## splitting of a free C<sub>2</sub>H<sub>6</sub> molecule into neutral C<sub>2</sub>H<sub>5</sub> and H fragments, parent molecule: ethane
PBE0-D3(BJ)//ωB97X-D3(BJ) results
remark: not checked against measurements
bond dissociation energy at 0 K: 4.12 eV

## splitting of a free RuO(OH) molecule into neutral Ru(OH) and O fragments
r²SCAN-D4//ωB97X-D3(BJ) results
remark: not checked against measurements; a ground state's spin is unsure
bond dissociation energy at 0 K: 5.44 eV

## splitting of a free IrFCl molecule into neutral IrCl and F fragments
r²SCAN-D4//ωB97X-D3(BJ) results
remark: not checked against measurements
bond dissociation energy at 0 K: 4.88 eV

## gas-phase dissociation Hf(NHMe)(OMe)3 → Hf(OMe)3 + NHMe
B2GP-PLYP-D3(BJ)//ωB97X-D3(BJ) results
remark: not checked against measurements
bond dissociation energy at 0 K: 4.19 eV

## the gas-phase dissociation IrF3Cl → IrF3 + Cl
PBE0-D3(BJ)//ωB97X-D3(BJ) results
remark: not checked against measurements
bond dissociation energy at 0 K: 3.01 eV

## dissociation of gaseous Ni(O<sub>2</sub>CH) into Ni and O<sub>2</sub>CH
r²SCAN-D4//ωB97X-D3(BJ) results
remark: not checked against measurements; an electronic state is unsure
bond dissociation energy at 0 K: 3.82 eV

## gas-phase dissociation pyrazole → C3H3N2 (SMILES C1=C[N]N=C1) + H
PBE0-D3(BJ)//ωB97X-D3(BJ) results
remark: not checked against measurements
bond dissociation energy at 0 K: 4.62 eV

## the gas-phase dissociation NbBr5 → NbBr4 + Br
ωB97M-V//ωB97X-D3(BJ) results
remark: not checked against measurements; far from the other functionals
bond dissociation energy at 0 K: 1.88 eV

## vapor-phase CF<sub>3</sub>CH=CF<sub>2</sub> splitting into neutral CF<sub>2</sub>CHCF<sub>2</sub> and F fragments, parent molecule: 1,1,3,3,3-pentafluoropropene
ωB97M-V//ωB97X-D3(BJ) results
remark: not checked against measurements
bond dissociation energy at 0 K: 5.03 eV

## gas-phase dissociation Ga(MeCp)Me2 → GaMe2 + MeCp
r²SCAN-D4//ωB97X-D3(BJ) results
remark: not checked against measurements
bond dissociation energy at 0 K: 2.75 eV

## gas-phase dissociation Ge(NMe2)4 → Ge(NMe2)3 + NMe2
B2GP-PLYP-D3(BJ)//ωB97X-D3(BJ) results
remark: not checked against measurements
bond dissociation energy at 0 K: 3.16 eV

## gas-phase dissociation GaMe(dmae) → GaMe + dmae, dmae: 2-dimethylaminoethoxo
r²SCAN-D4//ωB97X-D3(BJ) results
remark: not checked against measurements
bond dissociation energy at 0 K: 2.74 eV

## splitting of a free HfCl<sub>2</sub> molecule into neutral HfCl and Cl fragments
r²SCAN-D4//ωB97X-D3(BJ) results
remark: not checked against measurements
bond dissociation energy at 0 K: 5.40 eV

## the gas-phase dissociation Ti(NMe2)3 → Ti(NMe2)2 + NMe2
PBE0-D3(BJ)//ωB97X-D3(BJ) results
remark: not checked against measurements
bond dissociation energy at 0 K: 3.43 eV

## gas-phase dissociation IrCp(NMe3) → IrCp + NMe3
PBE0-D3(BJ)//ωB97X-D3(BJ) results
remark: not checked against measurements
bond dissociation energy at 0 K: 1.76 eV

## the gas-phase dissociation PHBr2 → PHBr + Br
r²SCAN-D4//ωB97X-D3(BJ) results
remark: not checked against measurements
bond dissociation energy at 0 K: 2.66 eV